Calculated properties

Within PBEsol, SnSiO4 [F-43m] is found to have a compression modulus of 109 GPa.
InGaS$_2$ [P$\bar{6}$m2, hexagonal] was studied in PBE+D3, where its compression modulus equals 35 GPa.
CoAl$_2$ [I4/mmm, tetragonal] was studied in PBE, where its compression modulus equals 142 GPa.
Within GFN1-xTB (tight binding), c-silicon is found to have a compression modulus of 84 GPa. Experiment gives it a bulk modulus of 98 GPa (cubic diamond, 298 K).
GaAl$_3$Sb$_4$ [P$\bar{4}$m2, tetragonal] was studied in PET-MAD-S 1.6 (machine-learned potential), where its compression modulus equals 51 GPa.
ScCd3C [Pm-3m] was studied in PET-OMat-S (machine-learned potential), where its compression modulus equals 57 GPa.
Within SevenNet-0 (machine-learned potential), zinc(II) selenide [P6$_3$mc, hexagonal] (in the unit cell of ZnS) is found to have a compression modulus of 106 GPa. When unstrained ZnSe (F-43m) is measured, the bulk modulus is 61.8 GPa.
Within SevenNet-0 (machine-learned potential), Hf$_2$CN [P4/mmm, tetragonal] is found to have a compression modulus of 256 GPa.